When triclinic copper tungstate is calculated with Meep, on r²SCAN+U with the gap of HSE06, the WGP ER (λ = 193 nm) is 34.5 dB and the wire grid polarizer transmission (193 nm) is 24 %.

When Ge2 N2 O1 (#189) is calculated with r2SCAN, the crystal density is 3.68 g/cm^3, the ΔE vs. competing phases is 53 meV/atom and the cohesive energy Ec is 4.64 eV per atom.

We ran Boltzmann equation in the hybrid HSE06 on copper(II) tantalate (CuTa₂O₆) (#14) (temperature: 300) and found that its HSE06 average phonon linewidth-to-frequency ratio at room temperature is 3.6 % and its off-diagonal fraction κOD/κL at room temperature from phonon Boltzmann transport at the HSE06 level is 15.73 %.

We ran HSE06 on Al2 Ga3 K1 P6 Sn1 (#186) and found that its E_form is -0.54 eV per atom.

When lead zirconate (PbZrO₃) (#161) is calculated with Meep, on r²SCAN with the gap of HSE06, the WGP ER (λ = 193 nm) is 32.3 dB and the wire grid polarizer transmission (193 nm) is 22 %.

When rhombohedral bismuth telluride (temperature: 300) is calculated with Boltzmann equation in r²SCAN+rVV10, the isotropic average of the lattice thermal conductivity tensor at room temperature (Boltzmann transport, r2SCAN meta-GGA) is 1.72 W/(m·K), the smallest eigenvalue of the κL tensor at room temperature (r2SCAN-BTE) is 0.74 W/(m·K), the r2SCAN Boltzmann-transport lattice thermal conductivity anisotropy (highest/lowest direction) at room temperature is 2.97, the ⟨Γ/ω⟩ (phonon BTE, r2SCAN, 300 K) is 2.12 % and the off-diagonal fraction κOD/κL at room temperature (BTE, r2SCAN) is 5.18 %. Experimentally, Bi2Te3 (R-3m) has a thermal conductivity of 1.45 W/(m K) (p-type).

We ran r2SCAN on Mg1 S1 Se1 Y1 (#63) and found that its E_form is -1.72 eV per atom.

We ran HSE06, on the structure from r²SCAN, of the electrons alone, at long wavelengths on OI-TiO2 (Pbca) and found that its birefringence at the HSE06 level is 0.186 and its index of refraction calculated with HSE06 is 2.557. Measurements on it find a size of the birefringence of 0.117 (brookite, single crystal, at 589 nm, natural mineral, gamma minus alpha) and a refractive index of 2.7 (brookite).